DFT results

rev-vdW-DF2 gives the transition state for diffusion of Cl into the Si-terminated tetragonal MoSi2(112) surface (1.2 Cl atoms/nm², between its most stable site up to 2.15 Å deep and that 2.15 to 4.3 Å deep) (remark: the saddle leads to a state with a displaced host atom) a d_min(Cl–Mo) of 2.27 Å.